First-principles data

Q: What does DFT-HSE06 give for a substitutional Ti impurity at the Hf site (Ti_{Hf}) in monoclinic HfO2 in P2_1/c (charge -1, spin 1/2, about C1 symmetry, nucleus: O with 2 Hf at 2.00 to 2.09 Å and 1 Ti at 2.05 Å, 2.05 Å from the atom with the most spin)?
A: The isotropic ¹⁷O hyperfine coupling a is 4.37 MHz, the axial ¹⁷O hyperfine coupling b (A∥ = a + 2b) is -2.17 MHz, the quadrupole coupling eQVzz/h of ¹⁷O is 0.94 MHz, the field-gradient asymmetry η is 0.75, the net spin on the atom (in its Voronoi cell) is 0.017 electrons and the net s spin on the atom (in its PAW sphere) is -0.001 electrons.

Q: What does DD-r2SCAN give for interstitial Si in beta-Si3N4 in P63/m (net spin 0 μB at charge +2 and 1 μB at charge +1)?
A: The mass-weighted displacement ΔQ between the charge states (+2/+1) is 2.60 amu^½ Å and the largest displacement of an atom between the charge states (+2/+1) is 0.40 Å.

Task: estimate the transition-state theory on rev-vdW-DF2//r2SCAN+rVV10 result for MoCl5 adsorbed on a full inhibitor layer of hexafluoroacetylacetone (enol) (bound by Hhfac → C5HO2F6* + ½ H2; 2.0 per nm²) on bare tungsten(110) (supercell area 1.48 nm², p_gas = 10 Pa) (remark: not checked against measurements; with estimated vibrations).
Answer: log10 of the equilibrium fractional coverage by the intact molecule, ignoring reactions (400 °C) 0.0

Q: What does optB88-vdW//rev-vdW-DF2 give for conversion of the ring species cyclo[CH(SiCl)CHCHCHCH]* to cyclo[CH(Si)CHCHCHCH]* with release of Cl* onto Co/Si-terminated CoSi2(110) (remark: the same calculation in rev-vdW-DF2 missed its lab check)?
A: The activation barrier from the adsorbed reactant is 0.58 eV.

Q: What does ωB97M-V//ωB97X-D3(BJ) give for gaseous BMe(NMe2) (name: (dimethylamido)(methyl)boron)?
A: The B 2p share of the orbital emptied by vertical ionization is 57 %, the B 2s share of the orbital emptied by vertical ionization is 18 %, the C 2p share of the orbital emptied by vertical ionization is 7 %, the H 1s share of the orbital emptied by vertical ionization is 7 %, the share of the orbital emptied by vertical ionization that lies outside the free atoms' occupied shells is 6 % and the root-mean-square radius of the orbital emptied by vertical ionization is 1.5 Å.

Q: What does B2GP-PLYP-D3(BJ)//ωB97X-D3(BJ) give for the removal of one fluorine atom from an isolated BiOF molecule to leave BiO (remark: not checked against measurements)?
A: The bond dissociation energy at 0 K is 3.87 eV.

Task: estimate the DFT-r2SCAN result for an O atom (bonded to 1 Ga and 3 Zn at 1.91 to 2.16 Å) in amorphous In-Ga-Zn oxide (In:Ga:Zn = 2:1:2) (defect-free, quenched sample 2) (remark: such values missed their lab check; a learned potential made the glass).
Answer: quadrupole coupling C_Q of ¹⁷O -1.97 MHz and field-gradient asymmetry η 0.85

Q: What does DFT-PBEsol give for GaN with 8.33% cation-site Y doping in the layered-hexagonal (h-BN-type) phase, layers held planar (-2% biaxial strain relative to the wurtzite phase's (0001) plane, one Ga44Y4N48 SQS cell) (remark: not checked against measurements)?
A: The energy relative to the wurtzite film is 560.4 meV per formula unit.

Q: What does detailed balance with unit sticking on r2SCAN+rVV10//rev-vdW-DF2 give for Zn(C2H5)(dmap) adsorbed on Ni(111) (dmap: 1-dimethylamino-2-propoxide) (remark: the same calculation in rev-vdW-DF2 missed its lab check on binding energies)?
A: The log10 of the desorption rate constant in s⁻¹ (200 °C) is -10.5, the log10 of the desorption rate constant in s⁻¹ (300 °C) is -5.4 and the log10 of the desorption rate constant in s⁻¹ (400 °C) is -1.9.

Task: estimate the RPBE//rev-vdW-DF2 result for SiCl on Si-precovered Mo(110) (14.3 Si/nm²) (slab cell with a surface area of 1.12 nm²) (remark: the same calculation in rev-vdW-DF2 missed its lab check on clean surfaces; an adsorbed state may be short-lived).
Answer: change in adsorption energy from the clean surface (positive if weaker) 1.25 eV

Q: What does HSE06 on r2SCAN geometries give for a Zn atom (neighbours O at 1.88, 1.90, 2.06 and 2.09 Å; H at 2.04 Å; nearest metal Zn at 2.76 Å; 2.04 Å from the defect) at interstitial H (charge 0; as H on metal; nearest metals Zn at 1.7 Å, Zn at 2.0 Å, In at 2.9 Å, In at 3.0 Å and In at 3.2 Å) in amorphous indium gallium zinc oxide with an atomic ratio of In:Ga:Zn = 3:1:1 (remark: a learned potential made the glass; the structure isn't a minimum in HSE06; the isotropic part lacks core polarization; this form is never the stable one in HSE06)?
A: The isotropic ⁶⁷Zn hyperfine coupling is -25.2 MHz, the principal ⁶⁷Zn hyperfine value (smallest in size) is -21.7 MHz, the principal ⁶⁷Zn hyperfine value (middle in size) is -25.0 MHz and the principal ⁶⁷Zn hyperfine value (largest in size) is -29.0 MHz.

Q: What does rev-vdW-DF2 on r2SCAN+rVV10 geometries give for the reaction Si-O + HCl → Si-Cl + H-O of one molecule with one Si-O bond in amorphous SiO2 with one OH group to six Si (modelled as Si36O75H6) (at one 1.64 Å bond picked for a low transition state, with the attacked Si bonded to 4 O, and the leaving O to 2 Si at an angle of 125° to the bond) (remark: the same calculation in r2SCAN+rVV10 missed its lab check on reaction energies; the glass is a bond-switching model)?
A: The reaction energy (from the free gas and the empty glass, negative if favourable) is 0.21 eV.